First-principles data

We ran DFT-PBEsol on Na2MgSnSSe3 (Cm) (remark: without LO-TO splitting) and found that its ω_max(Γ) is 323 cm^-1.
We ran DFT-HSE06 on Cs2LiNF6 (Fm-3m) (at a pressure of 9 GPa) (remark: without LO-TO splitting) and found that its ω_max(Γ) is 478 cm^-1.
We ran MACE-MPA-0 (machine-learned potential) on Pd9Ni2Te (P4/mmm) (remark: without LO-TO splitting) and found that its ω_max(Γ) is 207 cm^-1.
When Co10CuPd (Cm) is calculated with PET-OMat-S (machine-learned potential) (remark: without LO-TO splitting), the ω_max(Γ) is 295 cm^-1.